Calculated properties

## Re₃TaZr₂ in R-3m, No. 166, (0001)-oriented surface
DFT-r2SCAN results
work function: 2.9 eV

## Hf4O7(CO3) in P21
DFT-r2SCAN results
volume: 12 Å³ per atom

## MnO₄V in C2/c, No. 15
r2SCAN+U results
largest atomic moment: 3.33 μB
magnetisation: 0.00 T
lead of parallel spins over the best other order: -2 meV per magnetic atom

## 3R-MoS₂ in R3m, No. 160
the RPA on parting layers (on PBEsol's orbitals, with rev-vdW-DF2's spacing and relaxation) results
exfoliation energy by the RPA: 22.2 meV/Å²

## As₂Te₃Y₄ in P-3m1, No. 164
r2SCAN+rVV10 results
formation energy: -1.6 eV per atom

## O₈Ru₃Sr₂ in C2/m, No. 12, (110)-oriented surface
DFT-r2SCAN results
surface energy: 1.0 J/m²

## RuIr4Pd2Hg3Ga6 in Pmmm
DFT-r2SCAN results
magnetic moment: 0.0 μB per atom

## Cl₄GaI₅Sn₃ in P-3, No. 147
HSE06+D3 results
volume: 36 Å³ per atom

## CsCl-type DyMg, (110)-oriented surface
DFT-r2SCAN results
work function: 3.7 eV

## Al₂BeC₃₆Si₃₄ in Cm, No. 8
DFT-r2SCAN results
electronic permittivity by r2SCAN: 6.70

## Nb₂S in C2/m, No. 12
r2SCAN+D4 results
volume: 18 Å³ per atom

## O₅PTa in Pnma, No. 62
evGW0 results
computed band gap: 6.2 eV